Simulation summary

DFT (r2SCAN) gives the (010) surface of TaTi5N6 (C2/m) (9.0 Å film) an average nearest-neighbor distance ⟨dNN⟩ of 2.047 Å, a z_max − z_min of the slab's atomic positions of 7.467 Å and a minimum distance between any two atoms of 1.988 Å. DFT (r2SCAN) predicts that Zn6Hg4Cd2Te9Se3 (Fmm2) has a crystallographic density Dx of 6.419 g/cc, an average nearest-neighbor distance ⟨dNN⟩ of 2.646 Å, an a-axis length of 8.790 Å, a unit-cell parameter b of 8.797 Å, a c-axis length of 37.53 Å and an average nearest-neighbor distance around Se (CN = 4) of 2.558 Å. MACE-MPA-0 (machine-learned potential) predicts that Ga2InB2Sb5 (R3m) has a formation energy per atom of 0.24 eV per atom. hybrid DFT (HSE06) predicts that Be substituting for Ga (4-fold site) in beta-Ga2O3 (C2/m) (1 in 16) (remark: doubtful) has a theoretical widest band gap in the vicinity of the Fermi level of 2.252 eV. Experiment gives undoped Ga2O3 (β, C2/m) a band gap of 4.7 eV. DFT (r2SCAN) gives the (110) surface of Zn5Cu4Pd (P4/mmm) (6.3 Å film) an average nearest-neighbor distance ⟨dNN⟩ of 2.512 Å and a minimum distance between any two atoms of 2.466 Å. r2SCAN+SOC gives a neutral Ag vacancy (VAg) in AgAu6Zr (C2/m) (32-atom cell, from the pure elements) (remark: doubtful: it includes the strain energy of another functional's geometry) an energy of formation of 0.86 eV. hybrid DFT (HSE06) gives the (100) surface of Sn2Ge3SeTe4 (Imm2) (4.2 Å film) a theoretical band gap of 0.77 eV. hybrid DFT (HSE06) gives the (100) surface of Cs2GeF2Cl4 (I4/mmm) (14.0 Å film) a theoretical lowest direct bandgap of 4.708 eV. DFT (r2SCAN) gives the (11-20) surface of ordered InP0.6As0.4 (R-3m) (7.8 Å film) (remark: doubtful) a mean density of states in a window of roughly ±0.2 eV centred on EF of 0.308 states/eV per atom. DFT (r2SCAN) predicts that Ga4Rh (P-421c) has a mean density of states in a window of roughly ±0.2 eV centred on EF of 0.259 states/eV per atom. DFT (r2SCAN) gives the (110) surface of BiMoTi4 (C2/m) (12.9 Å film) a surface energy γ of 1.64 J m⁻². DFT (r2SCAN) gives a two-dimensional (2D) nanosheet of ordered WSe0.5Te1.5 (P2/m) (4 layers) an electron affinity of 3.61 eV.